Computed values

gaseous Zr(MeCp)⁻, triplet, anion of: (methylcyclopentadienyl)zirconium; PBE0-D3(BJ)//ωB97X-D3(BJ); E$_{elec}$(S = 2) − E$_{elec}$(S = 1): 0.20 eV
gaseous RhF5, name: rhodium pentafluoride; PBE0-D3(BJ)//ωB97X-D3(BJ); E$_{elec}$(S = 2) − E$_{elec}$(S = 1): 0.36 eV
gaseous Mo(EtCp)⁺, triplet, rearranged, cation of: (ethylcyclopentadienyl)molybdenum; B2GP-PLYP-D3(BJ)//ωB97X-D3(BJ); E$_{elec}$(S = 2) − E$_{elec}$(S = 1): 0.32 eV
gaseous Mo(NtBu)H⁻, triplet, anion of: (tert-butylimido)hydridomolybdenum; PBE0-D3(BJ)//ωB97X-D3(BJ) (remark: a ground state's spin is unsure); E$_{elec}$(S = 2) − E$_{elec}$(S = 1): -0.03 eV
gaseous RhCl(NH2)⁺, triplet, cation of: amidochlororhodium; ωB97M-V//ωB97X-D3(BJ); E$_{elec}$(S = 2) − E$_{elec}$(S = 1): 0.46 eV
gaseous TaEt, name: ethyltantalum; PBE0-D3(BJ)//ωB97X-D3(BJ); E$_{elec}$(S = 2) − E$_{elec}$(S = 1): 0.08 eV
gaseous RuFCl2⁺, triplet, cation of: dichlorofluororuthenium; r2SCAN-D4//ωB97X-D3(BJ) (remark: a ground state's spin is unsure); E$_{elec}$(S = 2) − E$_{elec}$(S = 1): 0.04 eV
gaseous Nb(NEt2)2⁻, triplet, anion of: bis(diethylamido)niobium; r2SCAN-D4//ωB97X-D3(BJ); E$_{elec}$(S = 2) − E$_{elec}$(S = 1): 0.09 eV
gaseous RuH⁻, triplet, anion of: ruthenium monohydride; PBE0-D3(BJ)//ωB97X-D3(BJ); E$_{elec}$(S = 2) − E$_{elec}$(S = 1): 0.31 eV
gaseous Ru(O2CH)⁺, triplet, cation of: (formato)ruthenium; PBE0-D3(BJ)//ωB97X-D3(BJ); E$_{elec}$(S = 2) − E$_{elec}$(S = 1): 0.19 eV
gaseous WF3⁻, triplet, anion of: tungsten trifluoride; r2SCAN-D4//ωB97X-D3(BJ); E$_{elec}$(S = 2) − E$_{elec}$(S = 1): 0.36 eV
gaseous Mo(CO)(PMe3), name: carbonyl(trimethylphosphine)molybdenum; ωB97M-V//ωB97X-D3(BJ); E$_{elec}$(S = 2) − E$_{elec}$(S = 1): 0.21 eV
gaseous RuF(CO)⁺, triplet, cation of: carbonylfluororuthenium; r2SCAN-D4//ωB97X-D3(BJ) (remark: a ground state's spin is unsure); E$_{elec}$(S = 2) − E$_{elec}$(S = 1): 0.27 eV
gaseous Ta(SH), name: (sulfanyl)tantalum; PBE0-D3(BJ)//ωB97X-D3(BJ) (remark: a ground state's spin is unsure); E$_{elec}$(S = 2) − E$_{elec}$(S = 1): -0.05 eV
gaseous RhClBr⁺, triplet, cation of: bromochlororhodium; r2SCAN-D4//ωB97X-D3(BJ) (remark: a ground state's spin is unsure); E$_{elec}$(S = 2) − E$_{elec}$(S = 1): -0.18 eV
gaseous Ru(EtCp)⁻, triplet, anion of: (ethylcyclopentadienyl)ruthenium; PBE0-D3(BJ)//ωB97X-D3(BJ) (remark: a ground state's spin is unsure); E$_{elec}$(S = 2) − E$_{elec}$(S = 1): 0.01 eV
gaseous WS, name: tungsten monosulfide; PBE0-D3(BJ)//ωB97X-D3(BJ) (remark: a ground state's spin is unsure); E$_{elec}$(S = 2) − E$_{elec}$(S = 1): -0.15 eV
gaseous Fe(C6H6), name: (benzene)iron; r2SCAN-D4//ωB97X-D3(BJ); E$_{elec}$(S = 2) − E$_{elec}$(S = 1): 0.46 eV
gaseous Rh(O)H2⁺, triplet, rearranged, cation of: dihydridooxorhodium; ωB97M-V//ωB97X-D3(BJ); E$_{elec}$(S = 2) − E$_{elec}$(S = 1): 0.60 eV
gaseous MoCpMe, name: (cyclopentadienyl)(methyl)molybdenum; r2SCAN-D4//ωB97X-D3(BJ); E$_{elec}$(S = 2) − E$_{elec}$(S = 1): 0.28 eV
gaseous TaMe, name: methyltantalum; r2SCAN-D4//ωB97X-D3(BJ); E$_{elec}$(S = 2) − E$_{elec}$(S = 1): -0.01 eV
gaseous OsMe⁻, triplet, anion of: methylosmium; B2GP-PLYP-D3(BJ)//ωB97X-D3(BJ) (remark: a ground state's spin is unsure; spin-contaminated); E$_{elec}$(S = 2) − E$_{elec}$(S = 1): 0.15 eV
gaseous IrCl(NH2)⁺, triplet, cation of: amidochloroiridium; PBE0-D3(BJ)//ωB97X-D3(BJ); E$_{elec}$(S = 2) − E$_{elec}$(S = 1): 0.45 eV
gaseous Mo(EtCp)(CO)⁻, triplet, anion of: carbonyl(ethylcyclopentadienyl)molybdenum; B2GP-PLYP-D3(BJ)//ωB97X-D3(BJ) (remark: a ground state's spin is unsure; spin-contaminated; an electronic state is unsure); E$_{elec}$(S = 2) − E$_{elec}$(S = 1): 0.05 eV
gaseous RuF2(OH)⁺, triplet, cation of: difluoro(hydroxo)ruthenium; PBE0-D3(BJ)//ωB97X-D3(BJ); E$_{elec}$(S = 2) − E$_{elec}$(S = 1): 0.09 eV
gaseous RuMeCl2⁻, triplet, anion of: dichloro(methyl)ruthenium; PBE0-D3(BJ)//ωB97X-D3(BJ); E$_{elec}$(S = 2) − E$_{elec}$(S = 1): 0.43 eV
gaseous Ta(NMe2), name: (dimethylamido)tantalum; PBE0-D3(BJ)//ωB97X-D3(BJ); E$_{elec}$(S = 2) − E$_{elec}$(S = 1): 0.16 eV
gaseous RuCl2(OH)⁺, triplet, cation of: dichloro(hydroxo)ruthenium; ωB97M-V//ωB97X-D3(BJ); E$_{elec}$(S = 2) − E$_{elec}$(S = 1): 0.36 eV
gaseous MoF2(NH2)⁻, triplet, anion of: amidodifluoromolybdenum; B2GP-PLYP-D3(BJ)//ωB97X-D3(BJ) (remark: a ground state's spin is unsure; spin-contaminated); E$_{elec}$(S = 2) − E$_{elec}$(S = 1): 0.11 eV
gaseous Ta(NEtMe), name: (ethylmethylamido)tantalum; B2GP-PLYP-D3(BJ)//ωB97X-D3(BJ) (remark: spin-contaminated); E$_{elec}$(S = 2) − E$_{elec}$(S = 1): 0.47 eV
gaseous MoO(OEt)⁻, triplet, anion of: ethoxooxomolybdenum; ωB97M-V//ωB97X-D3(BJ); E$_{elec}$(S = 2) − E$_{elec}$(S = 1): 0.48 eV
gaseous ReMe3, name: trimethylrhenium; PBE0-D3(BJ)//ωB97X-D3(BJ); E$_{elec}$(S = 2) − E$_{elec}$(S = 1): 0.34 eV